Calculated properties

Hf4NbN5 in I4/mmm; PBE; enthalpy of formation -1.61 eV atom⁻¹
Mn-Fe compound MnFe in #221; PBE; N(E) within ~0.2 eV of EF 1.189 states/eV per atom; mean Fermi speed 2.969 10⁵ m/s; near-EF spin polarization 50.56 %; polycrystalline shear modulus in the Voigt-Reuss-Hill approximation 96.48 GPa; Hill-averaged Young's modulus 253.3 GPa; elastic stiffness coefficient c11 287.5 GPa
Ba2RuSnO6 in P4/mmm; PBE; N(E) within ~0.2 eV of EF 0.307 states/eV per atom; near-EF spin polarization -62.74 %
calcium titanium niobium oxide (Ca2TiNbO6) in #123; PBE; N(E) within ~0.2 eV of EF 0.194 states/eV per atom
α-W; r²SCAN; bulk modulus B0 320 GPa; vs observed: bulk modulus 323.2 GPa (298 K, isothermal)
indium aluminum gallium sulfide (InAl2GaS6) in #146; HSE06@PBE; calculated direct band gap 2.979 eV
strontium zirconium titanium oxide (Sr2ZrTiO6) in #124; PBE; enthalpy of formation -3.18 eV atom⁻¹
V4HfCN4 in #160; PBEsol; N(E) within ~0.2 eV of EF 0.665 states/eV per atom
aluminum indium gallium selenide (Al2InGaSe6) in #187; MACE-MPA-0+D3(BJ) (machine-learned potential); min. optical phonon freq. at Γ (imag. as negative) -134.7 cm^-1
TiRu3Al6 in Amm2, at 10 GPa; r²SCAN; N(E) within ~0.2 eV of EF 0.327 states/eV per atom
bismuth ruthenium iron oxide (Bi2RuFeO6) in #25; LDA (remark: doubtful); N(E) within ~0.2 eV of EF 0.428 states/eV per atom; near-EF spin polarization -53.44 %; maximum atom-resolved spin moment 3.509 μB
zinc blende AlAs, +3% uniaxial strain along [001]; GW (G0W0 from PBE); calculated direct band gap 2.526 eV; vs observed: unstrained AlAs (zincblende, F-43m): smallest direct gap 2.95 eV (300 K)
VCoSi in F-43m; PBEsol; effective mass of electrons 0.33 m0
ZnHgAsBr in #160; PET-OMAD-S (machine-learned potential); bulk modulus B0 39 GPa
V-Pt-Pd compound V6PtPd in #200, +0.75% biaxial strain in the (001) plane; MACE-MPA-0 (machine-learned potential); energy relative to the unstrained structure 1.463 meV per atom; direction-averaged in-plane stress σip (positive for tension) 2.199 GPa
L10 CoPt; PBE; min. optical phonon freq. at Γ (imag. as negative) 150.4 cm^-1
Au-Cu-Sn compound AuCuSn2 in #164, -3% uniaxial strain along [1-100]; PBEsol; cell volume per atom 20.2 Å³ per atom
LiGaSTe in #6; PET-OMat-S (machine-learned potential) (remark: doubtful: the cell's symmetry or starting geometry may have kept it from a lower structure); min. optical phonon freq. at Γ (imag. as negative) 28.60 cm^-1
Mn-Co-Ni compound Mn3Co2Ni in #65; PET-OMat-S (machine-learned potential); enthalpy of formation -0.06 eV atom⁻¹
lithium manganese fluoride (Li2MnF6) in #136; PBE; magnetic moment 0.33 μB per atom
Sn2AsBr in #31; rev-vdW-DF2; a 4.181 angstrom; cell length b 11.52 angstrom; ρ 5.557 g/cc; nearest-neighbor distance averaged over all atoms 2.787 angstrom; smallest first-neighbour distance of bromine 2.921 angstrom; longest Br bond length in the first coordination shell 2.921 angstrom
HfTaCr4 in P63/mmc; PBE; cell volume per atom 14.3 Å³ per atom
ruthenium germanide (Ru3Ge) in #221; PBEsol (remark: doubtful); magnetic moment 0.14 μB per atom
indium gallium antimonide (In2GaSb3) in #156, +4.5% biaxial strain in the (10-10) plane; PBEsol; calculated energy gap 0.00 eV